formula	symmetry	system	theory	result
Ir2Co3PtAl2	#47	-	PBEsol	density of states within about 0.2 eV of the Fermi energy 1.188 states/eV per atom; spin polarization near the Fermi level -28.05 %; G_VRH 93.72 GPa; VRH Young's modulus 246.4 GPa; largest single-site spin moment (m_max) 1.537 μB; isotropic Poisson ratio (VRH) 0.315
BaCu2SnGe	#107	+2.4% biaxial strain in the (001) plane	LDA	density of states within about 0.2 eV of the Fermi energy 0.443 states/eV per atom
HfAgZn2	#225	on the lattice of LaAgZn2	HSE06	density of states within about 0.2 eV of the Fermi energy 0.442 states/eV per atom; mean Fermi velocity ⟨vF⟩ 5.966 10⁵ m/s; G_VRH 11.68 GPa; VRH Young's modulus 30.35 GPa; elastic tensor component C11 32.13 GPa; elastic tensor component C12 21.80 GPa
LaYSbBi	R3m	-1% uniaxial strain along [11-20]	WC	density of states within about 0.2 eV of the Fermi energy 0.160 states/eV per atom; mean Fermi velocity ⟨vF⟩ 5.958 10⁵ m/s